{"formula": "SrO", "sg": "P4/nmm", "xc": "r2SCANh", "theoretical band gap [eV]": 4.70, "experiment": "SrO (Fm-3m): band gap 6.0 eV"}